Computed values

Crystal  Space group  Case  Functional  Remark  ΔH_f [eV per atom]
Sc2Bi2Sb2Se9  Cm  -  optB88-vdW  doubtful: it includes the strain energy of another functional's geometry  -0.83
hexagonal Pd2Se  P63/mmc  -  RPA@r2SCAN  -  -0.17
tetragonal Al2Ni3Co  P4mm  -  optB88-vdW  doubtful: it includes the strain energy of another functional's geometry  -0.35
rhombohedral SnPdF6  R-3m  -  vdW-DF-C09  -  -1.82
monoclinic MoTi2S4Se2  Cm  -  rev-vdW-DF2  -  -1.11
tetragonal Zn4Y6CdMg  P4/mmm  -  r²SCAN  -  -0.36
W3TaS6Te2  Imm2  -  HSE06+D3(BJ)  -  -0.85
trigonal W2MoTa3C3  P3m1  -  BEEF-vdW  -  -0.36
triclinic NiPdRu2SiGe3  P1  ordering with P1 symmetry, 17% of pairs unlike  N12  doubtful: it includes the strain energy of another functional's geometry  -0.51
hexagonal AlZn2Ni  P63/mmc  -  OFR2  -  -0.27
rhombohedral PbLa2BaO6  R-3  -  HSE06  -  -2.56
rhombohedral FeRh4  R-3m  -  r²SCAN  doubtful  -0.02
Sr2Co3O3S2  Pbam  -  r²SCAN  not the ground state; doubtful: it includes the strain energy of another functional's geometry  -1.61
RhCu7  Fm-3m  -  HSE06  -  -0.01
tetragonal InRu2Y3  P4/mmm  -  TM  -  -0.38
tetragonal RuTiPb2O6  P4/mmm  -  PBEsol  doubtful  -1.73
tetragonal HgBaSb2  P4/nmm  -  LDA  doubtful: it includes the strain energy of another functional's geometry  -0.57
tetragonal NiEuGe3  I4mm  -  r²SCAN  doubtful: it includes the strain energy of another functional's geometry  -0.55
tetragonal Sc3B2N5  I-4m2  -  r²SCAN  -  -1.08
Sn2GeTeSe3  P1  P1 order with 42% unlike pairs  PET-OMat-S (machine-learned potential)  -  -0.26
YTlB2O6  R-3  -  PBEsol  -  -2.40
orthorhombic PbIr2Ca2  Immm  -  SCAN  doubtful: it includes the strain energy of another functional's geometry  -0.46
MnCo3Ga2  P-3m1  -  PBEsol  -  -0.28
Y3Fe2Au  P4/mmm  -  PBEsol  -  -0.14
tetragonal Cu5Ag2  I4/mmm  starting from the Immm structure  SevenNet-l3i5 (machine-learned potential)  -  0.04
tetragonal Ag3ZnCu2Lu6  I4mm  -  HSE06  -  -0.31
monoclinic SnInBa2P  P21/m  -  r²SCAN  -  -0.92
monoclinic SnNbS2Se2  C2/m  -  LDA  doubtful: it includes the strain energy of another functional's geometry  -0.66
tetragonal GaAlNi10As2  I4/mmm  -  SCAN  doubtful: it includes the strain energy of another functional's geometry  -0.37
monoclinic NbHf2S5Te  Cm  -  TM  doubtful: it includes the strain energy of another functional's geometry  -1.34
Ba2YZrO6  C2/m  -  OFR2  doubtful: it includes the strain energy of another functional's geometry  -3.15
La5Ag4Si  P4/mmm  -  r²SCAN  -  -0.35